r2SCAN predicts that the N 1s XPS peak of HfTi3N4 (space group Pm-3m) (reference: TiN, in space group 225) has a Fermi-referenced E_B of 397.29 eV, a binding energy shift ΔE_B of 0.12 eV, an initial-state shift of 0.04 eV and a final-state relaxation component of ΔBE of 0.08 eV. r2SCAN predicts that the Zr 3d XPS peak of Zr3Rh7Si4 (space group C2/m) (reference: zirconium, in space group 194) has a Fermi-referenced E_B of 179.57 eV, a binding energy shift ΔE_B of 0.77 eV, an initial-state shift of 0.67 eV and a final-state relaxation component of ΔBE of 0.10 eV. r2SCAN gives the Si 2p XPS peak of CoNiSi4 (space group P4/mmm) (reference: silicon, in space group 227) a Fermi-referenced E_B of 99.69 eV, a binding energy shift ΔE_B of 0.90 eV, an initial-state shift of 1.06 eV and a final-state relaxation component of ΔBE of -0.16 eV. r2SCAN predicts that the Sr 3d XPS peak of SrCaRu2Si4 (space group Pm) (reference: strontium, in space group 225) has a Fermi-referenced E_B of 132.14 eV, a binding energy shift ΔE_B of -2.06 eV, an initial-state shift of -2.32 eV and a final-state relaxation component of ΔBE of 0.25 eV. r2SCAN predicts that the Pt 4f XPS peak of Y2IrPtSi4 (space group Amm2) (reference: platinum, in space group 225) has a Fermi-referenced E_B of 72.80 eV, a binding energy shift ΔE_B of 1.73 eV, an initial-state shift of 0.93 eV and a final-state relaxation component of ΔBE of 0.80 eV. r2SCAN gives the Ni 2p XPS peak of Ni7PtSi8 (space group P-1) (reference: NiAl, in space group 221) a Fermi-referenced E_B of 853.55 eV, a binding energy shift ΔE_B of 0.75 eV, an initial-state shift of 0.74 eV and a final-state relaxation component of ΔBE of 0.01 eV. r2SCAN predicts that the Si 2p XPS peak of Cr3Si-type Mo3Si (reference: silicon, in space group 227) has a Fermi-referenced E_B of 99.54 eV, a binding energy shift ΔE_B of 0.75 eV, an initial-state shift of 0.88 eV and a final-state relaxation component of ΔBE of -0.13 eV. r2SCAN gives the Hf 4f XPS peak of Hf2Pd (space group I4/mmm) (reference: hafnium, in space group 194) a Fermi-referenced E_B of 14.19 eV, a binding energy shift ΔE_B of -0.01 eV, an initial-state shift of -0.08 eV and a final-state relaxation component of ΔBE of 0.06 eV. r2SCAN gives the N 1s XPS peak of Ti3NbN4 (space group Pm-3m) (reference: TiN, in space group 225) a Fermi-referenced E_B of 397.38 eV, a binding energy shift ΔE_B of 0.21 eV, an initial-state shift of 0.27 eV and a final-state relaxation component of ΔBE of -0.06 eV. r2SCAN gives the Te 3d XPS peak of WC-type ZrTe (reference: NiTe2, in space group 164) a Fermi-referenced E_B of 573.51 eV, a binding energy shift ΔE_B of 0.89 eV, an initial-state shift of 0.15 eV and a final-state relaxation component of ΔBE of 0.74 eV. HSE06 gives the Ba 3d5/2 XPS peak of Ba2Nb5O9 (space group P4/mmm) a Fermi-referenced E_B of 776.54 eV. r2SCAN predicts that the Au 4f core level of AuAl (space group Pnma) (reference: gold, in space group 225) has a Fermi-referenced E_B of 85.56 eV, a binding energy shift ΔE_B of 1.56 eV, an initial-state shift of 1.56 eV and a final-state relaxation component of ΔBE of 0.00 eV.